DFT results

According to DD-PBE0 on HSE06 geometries, Ge-site Si complexed with a Ge-site vacancy in rutile germanium(IV) oxide (charge -2, spin 1, about C1 symmetry, nucleus: O with 1 Si at 1.80 Å and 2 Ge at 1.90 to 1.96 Å, 6.33 Å from the atom with the most spin) has an isotropic hyperfine interaction with the oxygen-17 nucleus of -13.8 MHz, an electron–nuclear dipolar coupling constant T for ¹⁷O (A∥ = A_iso + 2T) of -9.97 MHz, a nuclear quadrupole coupling constant of ¹⁷O of 6.09 MHz and a spin density integrated over the atom's Voronoi cell of 0.109 electrons.
At the HSE06 on r²SCAN+rVV10 geometries level, Ga-doped polar orthorhombic ZrO2 (Pca2₁) with Ga on 6.25% of cation sites and charge-compensating vacancies on 1.56% of O sites ((001) thin film, in-plane biaxial strain -3%, one Zr30Ga2O63 quasirandom supercell, homogeneous ferroelectric switching along the Pbcm path in which O²⁻ penetrates the cation planes) shows a calculated band gap (at the transition state) of 5.0 eV.
At the ωB97X-D3(BJ) level, the gas-phase ligand-exchange reaction MoOCl4 + GeH4 → MoH(O)Cl3 + GeH3Cl shows a length of the new germanium–chlorine bond in the second reaction product of 2.15 angstrom, a Ge–Cl Mayer bond order in the second product (new bond) of 1.01 and a Hirshfeld charge of the germanium atom in the second product of 0.33 e.
At the HISS level, interstitial W in alpha-Al2O3 (R-3c) (net spin 0 μB at charge 0 and 1 μB at charge -1) (remark: a lower electronic state was found; one charge is never the lowest (negative U); one vibration describes it poorly; from an extrapolated curve; such values missed their lab check) shows a Huang–Rhys factor S for relaxation in charge state -1 from the geometry of charge state 0 of 53.
At the r²SCAN+rVV10 level, the etch step (*N)(*O)2Si(NH2) + HF(g) + HF(g) → (*N)(*O)2SiF + HF(g) + NH3(g) (HF replacing NH2, with a second HF as the proton's relay) on a-Si2N2O with coverages of 1.7 nm⁻² for NH2, 3.4 nm⁻² for OH and 3.4 nm⁻² for NH (attack on the 1.71 Å bond of the Si with pre-reaction bonds to O (1.63, 1.64 Å) and N (1.71, 1.72 Å), in a cell of 1.18 nm²) (remark: its edge-sharing tetrahedra may be unusually reactive; one patch of a glass that a learned potential made; one site of one small amorphous model; the surface is metastable, as it has a lower form) shows a zero-point energy correction to the reaction energy from separated reactants to separated products of 0.05 eV.
According to r2SCAN, Y-site Al complexed with Y-site Si in cubic yttrium sesquioxide (Ia-3) (charge +1, C1 symmetry, local vibrational mode: the 4th highest of 5, mainly a stretch of O-Si) (remark: its lab check passed, but had no case like this) has a change in harmonic wavenumber when the defect's silicon-28 atom is replaced by silicon-30 of -5.2 cm⁻¹ and a change in harmonic vibrational frequency on ¹⁸O labelling of one ¹⁶O lying 1.69 Å from the Si of the defect of -20.7 cm⁻¹.
According to LAK on r²SCAN geometries, an In atom (bonded to 6 O; 3.31 Å from the defect) at interstitial H (charge -1; as a hydroxyl; nearest metals Ga at 2.3 Å, Ga at 2.5 Å, In at 2.5 Å, Ga at 2.9 Å and In at 3.0 Å) in a-InGaO (In:Ga = 1:2) (remark: such values missed their lab check, which had only other elements; a learned potential made the glass; metals trap two of the electrons, and in HSE06 such forms are almost never as stable as charge +1; includes a lasting rearrangement of the glass) has a ¹¹⁵In nuclear quadrupole coupling constant (C_Q) of -168 MHz.
According to LAK on r²SCAN geometries, bulk GaP (F-43m) in which 1.56% of the phosphorus sites are occupied by silicon (impurity density 3.9×10²⁰ cm⁻³) (periodic charge-neutral doping, pristine r2SCAN lattice constants, SOC not included) (remark: not checked against measurements) has an E_v(doped) − E_v(undoped) for the lowest sublevel of the split edge of -0.322 eV, a VBM spectral weight (lowest split component) of 17 %, a dopant-induced energy shift of the second-lowest-lying state split from the valence-band edge of 0.127 eV and a second-lowest-sublevel spectral weight of the split valence band edge E_v of 82 %.
At the r²SCAN molecular dynamics level, one impact of a neutral 5 eV O atom on reconstructed β-Si3N4(0001) surface, free of adsorbates (normal incidence, impact line 1.78 Å from a N atom 0.8 Å below the top and 0.46 Å from a Si atom 1.9 Å below the top, slab at 0 K, at peak force on the projectile) (remark: the total energy wasn't well conserved; one trajectory, not a mean) shows a projectile kinetic energy of 0.22 eV.
According to PBE0-D3(BJ)//ωB97X-D3(BJ), the reactant complex of the gas-phase ligand exchange RhCl3 + Al(N(CH3)2)3 → Rh(N(CH3)2)Cl2 + Al(N(CH3)2)2Cl (spin-zero state) (remark: not checked against measurements; a ground state's spin is unsure) has a ΔH(298 K) relative to separated reactants of -140.4 kJ mol⁻¹.
According to r2SCAN, In replacing Hf near the interface of an amorphous HfO2 layer on amorphous In3GaZn2O8 (within a-HfO2, 2.1 Å beyond interface 2, first shell of 7 O) (remark: one site in one model; shallow levels aren't counted) has a most stable defect charge state with the Fermi energy at the amorphous In3GaZn2O8 valence-band edge of 1 e and a stable charge q with the Fermi energy at the amorphous In3GaZn2O8 conduction-band edge of -1 e.
At the optB86b-vdW level, 6-layer WS2 in the AbA–BcB–CaC–AbA–CaC–BcB stacking order (bottom to top) (site order: bottom to top, uppercase = anion) (remark: not checked against measurements) shows a site-averaged electrostatic potential difference φ_2 − φ_1 (layers indexed bottom to top) of -49.6 mV, a site-averaged electrostatic potential difference φ_3 − φ_2 (layers indexed bottom to top) of -57.6 mV, a site-averaged electrostatic potential difference φ_4 − φ_3 (layers indexed bottom to top) of -56.8 mV, a site-averaged electrostatic potential difference φ_5 − φ_4 (layers indexed bottom to top) of 56.7 mV and a site-averaged electrostatic potential difference φ_6 − φ_5 (layers indexed bottom to top) of 49.6 mV.
At the RPBE ΔSCF on r²SCAN+rVV10 geometries level, an N atom (in C6H18N3Sn; bonded to 2 C and Sn, and to Al of the surface; one of 2 alike) of reacted Sn(NMe2)4 (split into C6H18N3Sn (on Al) and C2H6N (on Al)) on clean (111) surface of aluminum (at a coverage of 0.91/nm²) (remark: not checked against measurements; other products may be lower) shows a vacuum-referenced N 1s binding-energy shift (using the adsorbate-free surface work function) relative to N bonded to 2 C and Sn in gaseous Sn(NMe2)4 of -1.26 eV.
According to rev-vdW-DF2 on r²SCAN+rVV10 geometries, one Xe atom in a-SiBCN (8 at.% H, Si28B24N54C8H10 supercell) (energetically preferred site in one glass model, centered 3.09 Å from the nearest atom of the unperturbed network, closest approach Xe–H at 3.10 Å) (remark: not checked against measurements; the glass is a bond-switching model) has an insertion energy (from the gas phase, negative when bound) of -0.54 eV.
At the DD-r²SCAN level, antisite C on the Si sublattice complexed with a Si-site vacancy in 4H-carborundum (lowest-energy configuration for each charge state) (remark: the spin is unsure; not checked against measurements) shows a lowest eigenvalue of the elastic dipole tensor in charge state 0 (positive for lattice expansion) of -14.8 eV, an intermediate principal elastic dipole component, charge 0 (sign convention: positive = expansive) of -8.2 eV and a P_1 in the 0 charge state (elastic dipole principal values ordered P_1 ≥ P_2 ≥ P_3, positive for dilatation of the crystal) of -5.3 eV.
According to RPBE//r²SCAN+rVV10, initially bare NbN(100) after substitution of 5.2 N/nm² by O (0.78 nm² surface cell) (remark: the slab may be too thin) has a work function Φ of 4.35 eV and a change in surface work function compared with the surface before modification of 1.35 eV.